## trigonal Ni-In compound Ni2In3 (P-3m1), +0.8% uniaxial strain along [11-20]
r²SCAN results
remark: without LO-TO splitting
highest zone-center phonon frequency: 210 cm⁻¹